First-principles data

With hybrid DFT (HSE06), we obtain for Mo2CoB2 [Immm] a DOS near EF (about ±0.2 eV) of 0.407 states/eV per atom.

Calculations on V5Pt [Cmmm] with r2SCAN+rVV10 yield a DOS near EF (about ±0.2 eV) of 0.793 states/eV per atom.

With hybrid DFT (HSE06), we obtain for Au1 Ca1 Ge2 Ni1 [I4̄m2] a DOS near EF (about ±0.2 eV) of 0.394 states/eV per atom.

With DFT (r2SCAN), we obtain for Sc2HfTe4 [Cmmm] (+1% biaxial strain in the (001) plane) a DOS near EF (about ±0.2 eV) of 0.610 states/eV per atom, a total energy per atom referenced to zero strain of 1.877 meV per atom and a mean biaxial stress (tension positive) of 1.042 GPa.

Calculations on Al1 Pd6 Y1 [P4/mmm] with AM05 yield a DOS near EF (about ±0.2 eV) of 0.719 states/eV per atom.

Calculations on YTi5Al4 [P4/mmm] with DFT (r2SCAN) yield a DOS near EF (about ±0.2 eV) of 0.917 states/eV per atom.

With DFT (r2SCAN), we obtain for RhNiSb [P4/nmm] a DOS near EF (about ±0.2 eV) of 0.159 states/eV per atom, a ħω_p (directional average) of 3.288 eV, an intraband plasma energy for polarisation parallel to the basal plane of 3.476 eV, an intraband plasma energy for polarisation parallel to the c axis of 2.874 eV, a bulk resistivity × MFP, directional mean of 31.40 10⁻¹⁶ Ω m² and a (ρλ)_ab of 28.37 10⁻¹⁶ Ω m².

With hybrid DFT (HSE06), we obtain for MgRh5 [P-62m] a DOS near EF (about ±0.2 eV) of 0.593 states/eV per atom, a Hill shear modulus of 105.3 GPa, a Young's modulus (Voigt–Reuss–Hill average) of 272.5 GPa, a C11 of 381.6 GPa, a C12 of 146.1 GPa and a C13 of 128.9 GPa.

Calculations on B2 Ba1 Rh3 [P6/mmm] (biaxially strained by +1% in the (0001) plane) with mBEEF yield a DOS near EF (about ±0.2 eV) of 0.278 states/eV per atom, a total energy per atom referenced to zero strain of 3.161 meV per atom and a mean biaxial stress (tension positive) of 3.746 GPa.

With HISS, we obtain for Cu6Zn2N [Fm-3m] a DOS near EF (about ±0.2 eV) of 0.265 states/eV per atom.

Calculations on Y2HfO3 [I4/mmm] (on the lattice of Y2HfN3) with rMS-RPBEl yield a DOS near EF (about ±0.2 eV) of 0.380 states/eV per atom.

Calculations on Ag1 Pd1 Zr4 [Cmmm] (with the lattice vectors of Zr₄PdCu) with hybrid DFT (HSE06) yield a DOS near EF (about ±0.2 eV) of 0.334 states/eV per atom.

With DFT (r2SCAN), we obtain for VGa [Cmcm] (+1.5% biaxial strain in the (001) plane, other dimensions held) a DOS near EF (about ±0.2 eV) of 0.501 states/eV per atom, an average Fermi velocity of 2.904 10⁵ m/s, a total energy per atom referenced to zero strain of 6.516 meV per atom and a mean biaxial stress (tension positive) of 4.779 GPa.

Calculations on Rh1 Ta5 [C2/m] with DFT (r2SCAN) yield a DOS near EF (about ±0.2 eV) of 0.555 states/eV per atom.

Calculations on Ag1 Au2 Cu3 In2 [C222] with optB88-vdW (remark: doubtful) yield a DOS near EF (about ±0.2 eV) of 0.313 states/eV per atom.

Calculations on Cu3 Ir3 V2 [P6̄m2] (with the lattice vectors of V₂Ru₃Ir₃) with HSE12s yield a DOS near EF (about ±0.2 eV) of 0.403 states/eV per atom.